Task: estimate the HSE result for the point defect C_Si in alpha-quartz silica (charge -1, spin 1/2, about C1 symmetry, nucleus: O with 1 C at 1.36 Å and 1 Si at 1.63 Å, 1.36 Å from the atom with the most spin, the lower in isotropic coupling's size of 2 such) (remark: this charge is never the stable one).
Answer: isotropic ¹⁷O HFCC -5.92 MHz, ¹⁷O anisotropic hfi parameter (A∥ − a)/2 -18.3 MHz, ¹⁷O CQ -9.17 MHz, EFG asymmetry parameter η 0.43, spin density integrated over the atom's Voronoi cell 0.094 electrons and atomic s spin population ρs (PAW sphere) 0.001 electrons

Task: estimate the HSE result for interstitial N in wurtzite ZnO [P63mc] (charge +2, spin 1/2, about Cs symmetry) (remark: this charge is never the stable one).
Answer: net spin magnetization summed over all N sites 0.66 electrons, net spin magnetization summed over all O sites 0.32 electrons and net spin magnetization summed over all Zn sites 0.03 electrons

Task: estimate the optB88-vdW//rev-vdW-DF2 result for NiSi₂(s) formation via Ni(CH₂CHCH₂)₂(g) + 2 SiH₃N(CH₃)₂(g) → NiSi₂(s) + 2 CH₃NCH₂(g) + 3 C₂H₂(g) + 6 H₂(g) (remark: this method missed its lab check, putting depositions too far uphill).
Answer: electronic energy of reaction 7.85 eV, Gibbs reaction energy at 200 °C, all gases at 1 bar each 1.77 eV, Gibbs reaction energy at 300 °C, all gases at 1 bar each 0.73 eV and Gibbs reaction energy at 400 °C, all gases at 1 bar each -0.33 eV

Q: What does PBEsol on r²SCAN geometries give for interstitial Ge in amorphous SiO₂ (charge 0, mean over cells) (remark: not checked against measurements; a learned potential made the glass; an electronic state is unsure)?
A: The barrier to diffuse 10 Å from its lowest-energy site is 1.84 eV.

Task: estimate the LAK on r²SCAN geometries result for a Ga atom (bonded to 5 O; 3.48 Å from the defect) at interstitial H (charge -1; as a hydroxyl; nearest metals Ga at 2.5 Å, Zn at 2.6 Å, Zn at 2.7 Å, In at 2.7 Å and Zn at 2.8 Å) in melt-quenched amorphous InGaZnO₄ (quench rate 270 K/ps) (remark: such values missed their lab check; a learned potential made the glass; it may ionize in a larger cell; metals trap two of the electrons, and in HSE06 such forms are almost never as stable as charge +1; includes a lasting rearrangement of the glass; the sign means little, as η is near 1).
Answer: ⁷¹Ga quadrupolar coupling constant C_Q -12.3 MHz

Task: estimate the RPBE ΔSCF on r²SCAN+rVV10 geometries result for a surface Ru atom (bonded to 6 Al and 4 Ru, and to O of the adsorbate; level with the adsorbate-free surface's top heavy atom) beside intact adsorbed Si(OEt)4 on bare, unpassivated (110) RuAl (coverage 1.00 per nm²) (remark: its lab check passed, but had no case like this; at best metastable, as a reacted form is lower).
Answer: Ru 3d5/2 binding energy shift relative to the substrate peak 0.04 eV

Task: estimate the rev-vdW-DF2 result for a parallel bilayer of PtS2 on H-MoTe2 in AbA CaB stacking (sites lettered from the bottom, anions in capitals, strained to a common lattice) (remark: not checked against measurements; sensitive to the choice of valence shells).
Answer: total energy minus that of the AbA BcA-stacked structure 23.51 meV per unit cell and vertical separation between the closest atomic planes of neighboring layers 3.149 angstrom

Q: What does transition-state theory on ωB97M-V//r²SCAN+rVV10 give for the reaction C6H5S* + H* → PhSH at a full inhibitor layer of benzenethiol (bound by PhSH + OH* → C6H5S* + H2O; 2.7 per nm²) on OH-terminated amorphous Al₂O₃ (7.2 OH nm⁻²) (1.11 nm² cell) (remark: r2SCAN+rVV10 missed its lab check on layers' densities and losses; one patch of a glass that a learned potential made; the reference surface relaxed to a lower form; the slab has a lower form)?
A: The Ea(forward, 250 °C) in the Arrhenius rate law is 0.32 eV, the log10 of the first-order rate constant of the forward reaction in s⁻¹ at 250 °C is 10.1 and the log10 of the back-reaction rate constant in s⁻¹ at 250 °C is 7.1.

Q: What does HSE give for a C atom (bonded to 3 Si at 1.79 to 1.80 Å; 2.0 Å from the defect's centre; 3.1 Å into the 4H-SiC from the interface at the C face (000-1) of 4H-SiC) at a Si vacancy (charge -2; spin moment 2 μB; 3.9 Å into the 4H-SiC from the interface at the C face (000-1) of 4H-SiC) in a stack of SiO2 on the polar faces of 4H-SiC (model 4) (remark: one small model of the interface)?
A: The C IAO charge (ground state) is -1.14 e.

Q: What does r²SCAN+rVV10 with HSE06 band edges give for the point defect Si_Mo in hexagonal molybdenum ditelluride (in the growth that favours it most, with chemical potentials relative to the elements of -0.29 eV for Si and -0.92 eV for Mo) (remark: not checked against measurements)?
A: The formation energy (charge +1, Fermi level at VBM) is 1.88 eV, the formation energy (charge 0, Fermi level at VBM) is 2.21 eV, the formation energy (charge -1, Fermi level at VBM) is 2.88 eV, the formation energy (charge -2, Fermi level at VBM) is 3.96 eV and the E_form (EF at midgap) is 2.21 eV.

Q: What does r²SCAN with semicore states give for the 24 Zn atoms in amorphous In-Ga-Zn-O (In:Ga:Zn = 1:3:2) (defect-free, quenched sample 1) (remark: such values missed their lab check; a learned potential made the glass)?
A: The avg. ⁶⁷Zn QCC magnitude (C_Q, all sites) is 22.1 MHz, the mean absolute ⁶⁷Zn C_Q of the 19 ZnO4 sites is 22.9 MHz and the mean absolute ⁶⁷Zn C_Q of the 5 ZnO5 sites is 19.0 MHz.

Task: estimate the r²SCAN on r²SCAN+rVV10 geometries result for an O atom (in CH3O2; bonded to C, and to Si of the surface) of reacted HCOOH (turned into CH3O2 (with H from the slab, on Si)) on H:Si₀.₅Ge₀.₅(100)-(2×1) with both atoms of every dimer singly H-terminated (coverage 0.82 per nm²) (remark: one random arrangement of the alloy; other products may be lower).
Answer: atoms-in-molecules (AIM) charge on O in the ground state -1.40 e, Bader charge of O with the core hole (hole charge included) -0.81 e and adsorbate Bader electron gain in the core-hole state (overstates charge transfer) 0.22

Q: What does rev-vdW-DF2//r²SCAN+rVV10 give for bis(cyclopentadienyl)cobalt adsorbed on bare W(110) (1.13 nm² cell) (remark: this method missed its lab check on desorption; the adsorbed molecule has a nearly broken bond)?
A: The adsorption energy for molecular (undissociated) adsorption, negative if favourable is -3.89 eV.

Task: estimate the transition-state theory on optB88-vdW//r²SCAN+rVV10 result for MoO2Cl2 adsorbed on a full inhibitor layer of acetic acid (bound by AcOH + OH* → C2H3O2* + H2O; 3.9 per nm²) on OH-terminated amorphous Ta₂O₅ (4.7 OH nm⁻²) (1.27 nm² cell) (remark: not checked against measurements; one patch of a glass that a learned potential made; the slab has a lower form; with estimated vibrations).
Answer: activation energy for molecular desorption from the Arrhenius equation at 400 °C 1.27 eV, log10 of the molecular desorption rate constant in s⁻¹ at 250 °C 6.6, log10 of the molecular desorption rate constant in s⁻¹ at 400 °C 9.3 and log10 of the molecular desorption rate constant in s⁻¹ at 550 °C 11.0

Task: estimate the rev-vdW-DF2 result for Br atom transfer from adsorbed SiBr₂I₂ to the Si-terminated (112) surface of tetragonal WSi₂, leaving SiBrI₂*.
Answer: dTS(Si-Br), breaking bond 3.33 angstrom, modulus of the imaginary harmonic frequency of the transition structure on a rigid slab 22 cm⁻¹, net adsorbate charge at the transition state from Bader analysis -1.01 e and change in forward activation energy on including zero-point energy 0.00 eV

Q: What does RPBE give for CsCl-type nickel monoaluminide (remark: not checked against measurements)?
A: The specific Sharvin conductance, (001) plane is 0.961 ×10¹⁵ S/m², the specific Sharvin conductance, (110) plane is 0.997 ×10¹⁵ S/m², the specific Sharvin conductance, (111) plane is 1.04 ×10¹⁵ S/m² and the ballistic conductance per area, mean over all planes is 0.999 ×10¹⁵ S/m².